{"formula": "amorphous SiO2 with 4.1 OH per nm²", "case": "reaction [C5H13O2Si]* + Ru(dmbd)(CO)3 → [C5H13O2Si]Ru(dmbd)(CO)2* + CO (Ru(dmbd)(CO)3 = tricarbonyl(2,3-dimethylbutadiene)ruthenium) at a full inhibitor layer of trimethoxy(propyl)silane (bound by Si(nPr)(OMe)3 + H* → SiC5H13O2* + CH4O; 2.8 per nm²), less one molecule per cell,, 1.45 nm² cell, gas at 10 Pa", "xc": "transition-state theory on rev-vdW-DF2//r2SCAN+rVV10", "remark": "not checked against measurements; an unconfirmed saddle; one patch of a glass that a learned potential made; the slab has a lower form; with estimated vibrations", "Arrhenius activation energy of the reaction from the adsorbed state (250 °C) [eV]": 2.08, "log10 of the rate constant of the reaction from the adsorbed state in s⁻¹ (250 °C)": -9.0, "log10 of the reverse rate constant in s⁻¹ (250 °C)": 11.6, "log10 of the reaction probability per collision (250 °C)": -20.2}
{"formula": "non-crystalline Si₃N₄ with 4.3 surface NH₂ and 4.3 surface NH per square nanometer", "case": "reaction N-H* + Ru(tmm)(CO)3 → N-Ru(CO)3(tmm·H)* (Ru(tmm)(CO)3 = tricarbonyl(trimethylenemethane)ruthenium) at a full inhibitor layer of HCOOH (bound by HCOOH + NH2* → CHO2* + NH3; 4.3 per nm²), at a gas pressure of 10 Pa, in a 1.16 nm² simulation cell", "xc": "transition-state theory on ωB97M-V//r2SCAN+rVV10", "remark": "not checked against measurements; from a constrained structure, not a true saddle; its edge-sharing tetrahedra may be unusually reactive; one patch of a glass that a learned potential made; the slab has a lower form; the true top may be higher; with estimated vibrations", "Arrhenius activation energy of the reaction from the adsorbed state (250 °C) [eV]": 1.56, "log10 of the rate constant of the reaction from the adsorbed state in s⁻¹ (250 °C)": -1.8, "log10 of the reverse rate constant in s⁻¹ (250 °C)": 1.2, "log10 of the forward rate per site in s⁻¹, ignoring the reverse reaction (250 °C)": -9.8}